DFT results

We ran transition-state theory on r2SCAN+rVV10 on HfCl4 adsorbed on a full inhibitor layer of butyltrihydroxysilane (bound by Si(nBu)(OH)3 + NH2* → SiC4H11O3* + NH3; 3.4 per nm²), less one molecule per cell, on amorphous Si3N4 with 4.3 NH2 and 4.3 NH per nm² (1.16 nm² cell) (remark: not checked against measurements; one patch of a glass that a learned potential made; the reference layer relaxed to a lower form; the slab has a lower form; with estimated vibrations) and found that its Arrhenius Ea for molecular desorption at 250 °C is 1.75 eV, its log10(ν_des / s⁻¹) for desorption of the intact molecule at 250 °C is 18.8, its log10(k_des/s⁻¹) for molecular desorption at 150 °C is -2.0, its log10(k_des/s⁻¹) for molecular desorption at 250 °C is 2.0 and its log10(k_des/s⁻¹) for molecular desorption at 350 °C is 4.7.

When the gas-phase reaction Rh(MeCp)(C2H4)2 → Rh(C2H4)2 + MeCp is calculated with a collision-limit estimate on PBE0-D3(BJ) (remark: not checked against measurements), the log10 k∞ (s⁻¹), upper bound, 200 °C is -15.0, the log10 k∞ (s⁻¹), upper bound, 300 °C is -8.8 and the log10 k∞ (s⁻¹), upper bound, 400 °C is -4.5.

We ran harmonic transition-state theory on rev-vdW-DF2 on the reaction Cu(hfac)2* → Cu(CF3C(O)CC(CF3)O)(hfac)* + H* on Al-terminated θ-CuAl2(001) precovered with 21.9 Cu per nm² (1.83 nm² cell, hfac: hexafluoroacetylacetonate) (remark: this method missed its lab check on clean surfaces' barriers; the surface itself rearranges; counts from the reactant's rearranged layer; the layer is metastable; may be too fast, as any rise to the separated fragments isn't counted) and found that its log10 of the fraction of gas-phase collisions with the surface that lead to reaction at 300 °C is 0.0.

We ran r2SCAN on r2SCAN+rVV10 geometries on a surface Al atom (bonded to 8 Al, and to Mo of the adsorbate; 0.1 Å above the adsorbate-free surface's top heavy atom) beside the adsorbed product of the step MoCl4* → MoCl3* + Cl* (earlier: MoCl5 dissociates at its bond to Cl) on adsorbate-free Al(111) (adsorbed at an areal density of 0.91/nm²) (remark: the product may have lower forms) and found that its ground-state partial charge on Al from Bader analysis is 0.61 e and its Q_Bader of Al (final state, incl. core-hole charge) is -1.69 e.

When the gas-phase dissociative electron attachment e⁻ + SiHEt3 → SiHEt2 + C2H5⁻ is calculated with r2SCAN-D4//ωB97X-D3(BJ) (remark: not checked against measurements), the reaction threshold energy from thermochemistry at 0 K is 3.79 eV.

When a vacancy of Al in α-Al2O3 in R-3c (charge +2, spin 3/2, about C1 symmetry, nucleus: O with 3 Al at 1.85 to 1.95 Å, 3.06 Å from the atom with the most spin) is calculated with PBEsol on HSE06 geometries (remark: a lower, rearranged state exists; the state is in doubt), the isotropic hyperfine parameter a for ¹⁷O is -8.22 MHz, the electron–nuclear dipolar coupling constant T for ¹⁷O (A∥ = A_iso + 2T) is -28.9 MHz, the ¹⁷O CQ is -7.47 MHz and the ∫(ρ↑ − ρ↓) dV over the atom's Voronoi cell is 0.553 electrons.

We ran r2SCAN + Boltzmann transport with a constant mean free path on SrPd2As2 in I4/mmm, #139 (r2SCAN-optimized geometry) (remark: this method missed its lab check; the bands' parts of the mean Hall coefficient nearly cancel, so unequal scattering could change even its sign) and found that its apparent carrier concentration from the magnitude of the mean Hall coefficient at 295 K is 18.7 ×10²² cm⁻³ and its carrier Hall mobility normalised to a mean free path of 1 nm at 295 K is 0.225 cm²/(V s).

We ran r2SCAN+rVV10//rev-vdW-DF2 on CH3OH adsorbed on Ir(211) precovered with 1.6 hfac per nm² (1.82 nm² cell, hfac: hexafluoroacetylacetonate) (remark: the same calculation in rev-vdW-DF2 missed its lab check on clean surfaces; the clean surface's cell may differ in width) and found that its weakening of adsorption relative to the clean surface (positive if weaker) is -0.44 eV.

We ran r2SCAN-D4/SMD//B3LYP-D4 with no outer waters on the formation of [Cu(CN)2(H2O)2]⁻ from [Cu(CN)(H2O)3] and CN⁻ in aqueous solution with release of H2O (ligand, in any protonation state: cyanide) (remark: the same calculation in ωB97M-V/SMD missed its lab check; the method's mean absolute error on like measurements is 8.8 log units) and found that its decadic logarithm of the complexation constant at 25 °C is 15.4.

We ran r2SCAN + T-matrix and Boltzmann transport on Ag on Si's site in 4H-SiC in P63mc (4H polytype, hexagonal (h) Si site, neutral, 3 unpaired electrons, averaged over directions) (remark: this method missed its lab check; leaves out scattering by the defect's spin or reorientation) and found that its defect concentration at which κ_latt(300 K) is 10% below its defect-free value is 1.5e+18 cm⁻³ and its defect concentration at which κ_latt(300 K) is 50% below its defect-free value is 4.6e+19 cm⁻³.

When gaseous MgF(OH) (name: fluoro(hydroxo)magnesium) is calculated with ωB97X-D3(BJ), the Hirshfeld charge on Mg is 0.82 e, the Hirshfeld charge on F is -0.44 e and the Hirshfeld charge on the OH ligand is -0.38 e.

When a regular Si-Si bond near the interface of SiO2 on Si(001) (model 3) (1.5 Å into the Si from interface 1, at a site bonded to 1 O + 3 Si) is calculated with HSE06 (remark: one site in one model; one charge is only metastable; this method missed its lab check; includes rebonding), the mass-weighted structural difference between the equilibrium geometries in charge states +2 and 0 is 8.7 amu^½ Å.